Simulation summary

compound & case & functional & remark & result \\
\hline
gas-phase reaction AlCl2(NHtBu) → AlCl2 + NHtBu & - & a collision-limit estimate on r²SCAN-D4//PBE0-D3(BJ) & not checked against measurements & log10 of an upper bound on the high-pressure rate constant in s⁻¹ (200 °C) -23.2; log10 of an upper bound on the high-pressure rate constant in s⁻¹ (300 °C) -15.6; log10 of an upper bound on the high-pressure rate constant in s⁻¹ (400 °C) -10.3 \\
the gas-phase reaction Co(thd)2 → Co(thd) + thd & thd: 2,2,6,6-tetramethyl-3,5-heptanedionato & a collision-limit estimate on r²SCAN-D4//PBE0-D3(BJ) & not checked against measurements & log10 of an upper bound on the high-pressure rate constant in s⁻¹ (200 °C) -27.3; log10 of an upper bound on the high-pressure rate constant in s⁻¹ (300 °C) -18.7; log10 of an upper bound on the high-pressure rate constant in s⁻¹ (400 °C) -12.7 \\
gas-phase reaction Sn(nPr)Cl3 → SnCl3 + nPr & - & a collision-limit estimate on CCSD(T)//PBE0-D3(BJ) & not checked against measurements & log10 of an upper bound on the high-pressure rate constant in s⁻¹ (200 °C) -11.6; log10 of an upper bound on the high-pressure rate constant in s⁻¹ (300 °C) -6.1; log10 of an upper bound on the high-pressure rate constant in s⁻¹ (400 °C) -2.3 \\
the gas-phase reaction Nb(SiH3)F4 → NbF4 + SiH3 & - & a collision-limit estimate on ωB97M-V//PBE0-D3(BJ) & not checked against measurements & log10 of an upper bound on the high-pressure rate constant in s⁻¹ (200 °C) -1.5; log10 of an upper bound on the high-pressure rate constant in s⁻¹ (300 °C) 1.8; log10 of an upper bound on the high-pressure rate constant in s⁻¹ (400 °C) 4.1 \\
gas-phase reaction [In(OH)3]2 → 2 In(OH)3 & - & a collision-limit estimate on CCSD(T)//PBE0-D3(BJ) & not checked against measurements & log10 of an upper bound on the high-pressure rate constant in s⁻¹ (200 °C) -5.0; log10 of an upper bound on the high-pressure rate constant in s⁻¹ (300 °C) -1.0; log10 of an upper bound on the high-pressure rate constant in s⁻¹ (400 °C) 1.8 \\
the gas-phase reaction HfF4 → HfF3 + F & - & a collision-limit estimate on CCSD(T)//PBE0-D3(BJ) & not checked against measurements & log10 of an upper bound on the high-pressure rate constant in s⁻¹ (200 °C) -56.7; log10 of an upper bound on the high-pressure rate constant in s⁻¹ (300 °C) -43.8; log10 of an upper bound on the high-pressure rate constant in s⁻¹ (400 °C) -34.7 \\
gas-phase reaction Ta(CH2Ph)Cl4 → TaCl4 + CH2Ph & - & a collision-limit estimate on ωB97M(2)//PBE0-D3(BJ) & not checked against measurements & log10 of an upper bound on the high-pressure rate constant in s⁻¹ (200 °C) -2.5; log10 of an upper bound on the high-pressure rate constant in s⁻¹ (300 °C) 1.4; log10 of an upper bound on the high-pressure rate constant in s⁻¹ (400 °C) 4.2 \\
the gas-phase reaction SiH3(OAc) → SiH3 + OAc & - & a collision-limit estimate on r²SCAN-D4//PBE0-D3(BJ) & not checked against measurements & log10 of an upper bound on the high-pressure rate constant in s⁻¹ (200 °C) -28.2; log10 of an upper bound on the high-pressure rate constant in s⁻¹ (300 °C) -20.0; log10 of an upper bound on the high-pressure rate constant in s⁻¹ (400 °C) -14.2 \\
gas-phase reaction SnCl3(OEt) → SnCl2(OEt) + Cl & - & a collision-limit estimate on CCSD(T)//PBE0-D3(BJ) & not checked against measurements & log10 of an upper bound on the high-pressure rate constant in s⁻¹ (200 °C) -21.5; log10 of an upper bound on the high-pressure rate constant in s⁻¹ (300 °C) -14.8; log10 of an upper bound on the high-pressure rate constant in s⁻¹ (400 °C) -10.0 \\
gas-phase reaction SiH3(OEt) → SiH2(OEt) + H & - & a collision-limit estimate on r²SCAN-D4//PBE0-D3(BJ) & not checked against measurements & log10 of an upper bound on the high-pressure rate constant in s⁻¹ (200 °C) -23.4; log10 of an upper bound on the high-pressure rate constant in s⁻¹ (300 °C) -16.3; log10 of an upper bound on the high-pressure rate constant in s⁻¹ (400 °C) -11.4 \\
gas-phase reaction Si(NEt2)(OMe)3 → Si(OMe)3 + NEt2 & - & a collision-limit estimate on r²SCAN-D4//PBE0-D3(BJ) & not checked against measurements & log10 of an upper bound on the high-pressure rate constant in s⁻¹ (200 °C) -22.0; log10 of an upper bound on the high-pressure rate constant in s⁻¹ (300 °C) -14.7; log10 of an upper bound on the high-pressure rate constant in s⁻¹ (400 °C) -9.5 \\
gas-phase reaction AsH2(OiPr) → AsH2 + OiPr & - & a collision-limit estimate on ωB97M(2)//PBE0-D3(BJ) & not checked against measurements & log10 of an upper bound on the high-pressure rate constant in s⁻¹ (200 °C) -13.3; log10 of an upper bound on the high-pressure rate constant in s⁻¹ (300 °C) -7.7; log10 of an upper bound on the high-pressure rate constant in s⁻¹ (400 °C) -3.8 \\
the gas-phase reaction AsEtCl2 → AsCl2 + Et & - & a collision-limit estimate on ωB97M-V//PBE0-D3(BJ) & not checked against measurements & log10 of an upper bound on the high-pressure rate constant in s⁻¹ (200 °C) -8.0; log10 of an upper bound on the high-pressure rate constant in s⁻¹ (300 °C) -3.2; log10 of an upper bound on the high-pressure rate constant in s⁻¹ (400 °C) 0.2 \\
gas-phase reaction Mo(tBu)F5 → MoF5 + tBu & - & a collision-limit estimate on ωB97M-V//PBE0-D3(BJ) & not checked against measurements; unsure, as CCSD(T) disagrees & log10 of an upper bound on the high-pressure rate constant in s⁻¹ (200 °C) 11.1; log10 of an upper bound on the high-pressure rate constant in s⁻¹ (300 °C) 12.7 \\
gas-phase reaction RuCpI(CO)2 → RuI(CO)2 + Cp & - & a collision-limit estimate on PBE0-D3(BJ) & not checked against measurements & log10 of an upper bound on the high-pressure rate constant in s⁻¹ (200 °C) -18.2; log10 of an upper bound on the high-pressure rate constant in s⁻¹ (300 °C) -11.3; log10 of an upper bound on the high-pressure rate constant in s⁻¹ (400 °C) -6.5 \\
gas-phase reaction WBr2 → WBr + Br & - & a collision-limit estimate on r²SCAN-D4//PBE0-D3(BJ) & not checked against measurements; a ground state's spin is unsure & log10 of an upper bound on the high-pressure rate constant in s⁻¹ (200 °C) -26.1; log10 of an upper bound on the high-pressure rate constant in s⁻¹ (300 °C) -18.8; log10 of an upper bound on the high-pressure rate constant in s⁻¹ (400 °C) -13.7 \\